Formula  Space group  Method  Formation energy per atom [eV per atom]
LaVO$_{3}$  No. 74  r2SCAN+U  -3.26
Ba$_{7}$Nb$_{4}$MoO$_{20}$  No. 156  r2SCAN  -3.11
Cs$_{2}$Zn$_{3}$RhF$_{12}$  No. 166  r2SCAN  -2.50
Hf$_{2}$Co$_{2}$Cu  No. 71  r2SCAN  -0.22